At the r²SCAN ΔSCF on r²SCAN+rVV10 geometries level, a Hf atom (bonded to 4 N, and to O and F of the surface) of intact adsorbed Hf(NMe2)4 on fluorine-terminated m-HfO₂(001) with a bridging F density of 7.6 nm⁻² (areal coverage of 0.95 per square nanometer) (remark: its lab check passed, but had no case like this; one of several forms of this termination; the surface is metastable, as it has a lower form; less sure for a transition metal in a compound) shows a Hf 4f7/2 relative binding energy (substrate line set to zero) of -0.98 eV, an initial-state contribution to the Hf 4f7/2 core-level shift relative to the substrate peak of -1.01 eV and a screening component of the substrate-referenced hafnium 4f7/2 binding-energy shift of 0.03 eV.